Computed values

| Compound | System | Theory | Remark | Result |
|---|---|---|---|---|
| single gas-phase pair of neutral Na and Sc atoms | positive sign corresponds to δ+ on Sc, lowest electronic state obtained | scalar-relativistic r2SCAN | - | electric dipole moment at an internuclear distance of 0.9 Å 1.81 D; electric dipole moment at an internuclear distance of 1 Å 0.97 D; electric dipole moment at an internuclear distance of 1.1 Å 0.62 D; electric dipole moment at an internuclear distance of 1.2 Å 0.42 D; electric dipole moment at an internuclear distance of 1.3 Å -0.05 D; electric dipole moment at an internuclear distance of 1.4 Å 0.33 D |
| an isolated pair of neutral Mn and Re atoms | lowest electronic state found, positive if the Re end is positive | scalar-relativistic r2SCAN | - | electric dipole moment at an internuclear distance of 0.3 Å -0.13 D; electric dipole moment at an internuclear distance of 0.35 Å 0.95 D; electric dipole moment at an internuclear distance of 0.4 Å -2.37 D; electric dipole moment at an internuclear distance of 0.45 Å 0.26 D; electric dipole moment at an internuclear distance of 0.5 Å -1.19 D; electric dipole moment at an internuclear distance of 0.6 Å 0.05 D |
| gaseous IrCl | - | PBE0-D3(BJ) | spin-orbit coupling is treated only roughly | μ 2.89 D; ε_HOMO -6.76 eV; theoretical HOMO/LUMO gap, ΔEH-L 3.25 eV; zero-point energy (ZPE) 2.4 kJ mol⁻¹; S° at T = 298 K 256 J/(mol K); harmonic wavenumber of the most intense infrared absorption 406 cm⁻¹ |
| single gas-phase pair of neutral Sn and Ir atoms | positive sign corresponds to δ+ on Ir, lowest electronic state obtained | scalar-relativistic r2SCAN | - | electric dipole moment at an internuclear distance of 1.5 Å -1.31 D; electric dipole moment at an internuclear distance of 1.6 Å -1.30 D; electric dipole moment at an internuclear distance of 1.8 Å -0.22 D; electric dipole moment at an internuclear distance of 2 Å -0.45 D; electric dipole moment at an internuclear distance of 2.2 Å -0.85 D |
| gaseous Hf(NMe2)(OH)3 | name: (dimethylamido)trihydroxohafnium | ωB97M-V without VV10//ωB97X-D3(BJ) | - | dipole moment μ 0.51 D |
| gaseous MgCp(hmds) | hmds: bis(trimethylsilyl)amido | PBE0-D3(BJ) | - | μ 1.17 D; ε_HOMO -6.44 eV; theoretical HOMO/LUMO gap, ΔEH-L 5.92 eV; zero-point energy (ZPE) 819.1 kJ mol⁻¹; S° at T = 298 K 644 J/(mol K); harmonic wavenumber of the most intense infrared absorption 1034 cm⁻¹ |
| single gas-phase pair of neutral V and Co atoms | positive sign corresponds to δ+ on Co, lowest electronic state obtained | scalar-relativistic r2SCAN | - | electric dipole moment at an internuclear distance of 0.5 Å -1.03 D; electric dipole moment at an internuclear distance of 0.6 Å -2.23 D; electric dipole moment at an internuclear distance of 0.7 Å -2.72 D; electric dipole moment at an internuclear distance of 0.8 Å -2.91 D; electric dipole moment at an internuclear distance of 0.9 Å -2.63 D; electric dipole moment at an internuclear distance of 1 Å -2.62 D |
| gaseous RhH2Cl(PF3) | - | ωB97X-D3(BJ) | - | μ 3.62 D |